Computed values

r2SCAN+rVV10//rev-vdW-DF2 gives IrCl(CO)3 on Al/Ir-terminated IrAl(110) with 5.9 preadsorbed Cl atoms/nm² (slab cell with a surface area of 1.02 nm²) (remark: the same calculation in rev-vdW-DF2 missed its lab check on clean surfaces; the layer rearranges into a higher form than its reference, and a lower one may exist; an adsorbed state may be short-lived; it may split as it lands) an E_ads − E_ads(clean surface), positive if weaker of 1.11 eV.